DFT results

compound, space group, case, theory, remark, result
NbAl3 (niobium trialuminide), I4/mmm, "Y diffusion via vacancies, Al-substitutional, in a pair with V_Al, rich limits at Δμ_i = 0 or zero vacancy formation energy, whichever is reached first, without other compounds", r2SCAN, this method missed its lab check; diffusion in real samples may be far faster, "activation energy of diffusion with equilibrium vacancies, Nb-rich 3.27 eV; activation energy of diffusion with equilibrium vacancies, Al-rich 3.91 eV"
TaN (tantalum nitride), P-6m2, "Pd diffusion via vacancies, N-substitutional, in a pair with V_N, rich limits at Δμ_i = 0 or zero vacancy formation energy, whichever is reached first, without other compounds", optB86b-vdW on r2SCAN geometries, the same calculation in r2SCAN missed its lab check; diffusion in real samples may be far faster, "activation energy of diffusion with equilibrium vacancies, Ta-rich 5.18 eV; activation energy of diffusion with equilibrium vacancies, N-rich 7.85 eV"
HfB2 (hafnium diboride), P6/mmm, "Mg diffusion via vacancies, Hf-substitutional, in a pair with V_Hf, rich limits at Δμ_i = 0 or zero vacancy formation energy, whichever is reached first, without other compounds", optB86b-vdW on r2SCAN geometries, the same calculation in r2SCAN missed its lab check; may not be converged with the cell's size; diffusion in real samples may be far faster, "activation energy of diffusion with equilibrium vacancies, Hf-rich 10.78 eV; activation energy of diffusion with equilibrium vacancies, B-rich 7.66 eV"
RhAl (rhodium aluminide), Pm-3m, "Re diffusion via vacancies, Al-substitutional, in a pair with V_Al, rich limits at Δμ_i = 0 or zero vacancy formation energy, whichever is reached first, without other compounds", PBEsol on r2SCAN geometries, the same calculation in r2SCAN missed its lab check; diffusion in real samples may be far faster, "activation energy of diffusion with equilibrium vacancies, Rh-rich 3.39 eV; activation energy of diffusion with equilibrium vacancies, Al-rich 5.33 eV"
MoN (molybdenum mononitride), Pnma, "Nb diffusion via vacancies, substituting for Mo, with an Mo vacancy partner, cell setting b < c < a, rich conditions bounded by the elemental phases or by spontaneous vacancy formation, other compounds neglected", RPBE on r2SCAN geometries, "the same calculation in r2SCAN missed its lab check; the perfect host can distort, which makes this less sure; diffusion in real samples may be far faster", "activation energy of diffusion with equilibrium vacancies, Mo-rich 3.23 eV; activation energy of diffusion with equilibrium vacancies, N-rich 2.79 eV"
NiSi2, Fm-3m, "Ca migration by the vacancy mechanism, on Si's site, paired with a vacancy of Si, rich limits set by the pure elements or spontaneous vacancies, ignoring other compounds", RPBE on r2SCAN geometries, the same calculation in r2SCAN missed its lab check; diffusion in real samples may be far faster, "activation energy of diffusion with equilibrium vacancies, Ni-rich 0.77 eV; activation energy of diffusion with equilibrium vacancies, Si-rich 1.24 eV"
TiN, Fm-3m, "La migration by the vacancy mechanism, on Ti's site, paired with a vacancy of Ti, rich limits set by the pure elements or spontaneous vacancies, ignoring other compounds", RPBE on r2SCAN geometries, the same calculation in r2SCAN missed its lab check; diffusion in real samples may be far faster, "activation energy of diffusion with equilibrium vacancies, Ti-rich 4.69 eV; activation energy of diffusion with equilibrium vacancies, N-rich 2.92 eV"
Ti2N, P42/mnm, "Cd migration by the vacancy mechanism, on Ti's site, paired with a vacancy of Ti, rich limits set by the pure elements or spontaneous vacancies, ignoring other compounds", optB86b-vdW on r2SCAN geometries, the same calculation in r2SCAN missed its lab check; diffusion in real samples may be far faster, "activation energy of diffusion with equilibrium vacancies, Ti-rich 5.19 eV; activation energy of diffusion with equilibrium vacancies, N-rich 3.02 eV"
MoSi2 (molybdenum disilicide), I4/mmm, "La diffusion via vacancies, Si-substitutional, in a pair with V_Si, rich limits at Δμ_i = 0 or zero vacancy formation energy, whichever is reached first, without other compounds", r2SCAN, this method missed its lab check; may not be converged with the cell's size; diffusion in real samples may be far faster, "activation energy of diffusion with equilibrium vacancies, Mo-rich 1.20 eV; activation energy of diffusion with equilibrium vacancies, Si-rich 1.90 eV"
V2N (divanadium nitride), P-31m, "Mo diffusion via vacancies, at a V lattice site with a paired V vacancy, rich limits bounded by the pure elements or by spontaneously forming vacancies, no competing compounds included", r2SCAN, this method missed its lab check; a lower path may be missing; diffusion in real samples may be far faster, "activation energy of diffusion with equilibrium vacancies, V-rich 5.25 eV; activation energy of diffusion with equilibrium vacancies, N-rich 3.61 eV"
Ti5Si3 (pentatitanium trisilicide), P63/mcm, "Ge diffusion via vacancies, solute Ge substituted for Ti plus an Ti vacancy as the starting pair, whose minimum-energy configuration has Ge on the Si site, rich conditions bounded by the pure elements or by vacancies forming spontaneously, ignoring competing phases", RPBE on r2SCAN geometries, the same calculation in r2SCAN missed its lab check; an upper bound; diffusion in real samples may be far faster, "activation energy of diffusion with equilibrium vacancies, Ti-rich 4.65 eV; activation energy of diffusion with equilibrium vacancies, Si-rich 3.45 eV"
ZrC, Fm-3m, "Bi migration by the vacancy mechanism, on Zr's site, paired with a vacancy of Zr, rich limits set by the pure elements or spontaneous vacancies, ignoring other compounds", PBEsol on r2SCAN geometries, the same calculation in r2SCAN missed its lab check; an upper bound; a lower path may be missing; diffusion in real samples may be far faster, "activation energy of diffusion with equilibrium vacancies, Zr-rich 9.88 eV; activation energy of diffusion with equilibrium vacancies, C-rich 8.91 eV"
W, Pm-3n, "Ti migration by the vacancy mechanism, on W's site, paired with a vacancy of W", r2SCAN, this method missed its lab check on differences between solutes, diffusion activation energy at the equilibrium vacancy concentration 6.85 eV; E_a for diffusion at constant c_v 3.09 eV
Os (osmium), P63/mmc, "Pd diffusion via vacancies, substitutional on the Os site, paired with V_Os", optB86b-vdW on r2SCAN geometries, the same calculation in r2SCAN missed its lab check on differences between solutes, diffusion activation energy at the equilibrium vacancy concentration 6.01 eV; E_a for diffusion at constant c_v 2.71 eV
TiB2 (titanium diboride), P6/mmm, "Li diffusion via vacancies, Ti-substitutional, in a pair with V_Ti, rich limits at Δμ_i = 0 or zero vacancy formation energy, whichever is reached first, without other compounds", RPBE on r2SCAN geometries, the same calculation in r2SCAN missed its lab check; may not be converged with the cell's size; diffusion in real samples may be far faster, "activation energy of diffusion with equilibrium vacancies, Ti-rich 10.06 eV; activation energy of diffusion with equilibrium vacancies, B-rich 6.96 eV"
AlOs, Pm-3m, "Li diffusion via vacancies, Al-substitutional, in a pair with V_Al, rich limits at Δμ_i = 0 or zero vacancy formation energy, whichever is reached first, without other compounds", r2SCAN, "this method missed its lab check; a lower, disordered structure isn't counted; a lower path may be missing; diffusion in real samples may be far faster", "activation energy of diffusion with equilibrium vacancies, Os-rich 5.31 eV; activation energy of diffusion with equilibrium vacancies, Al-rich 6.20 eV"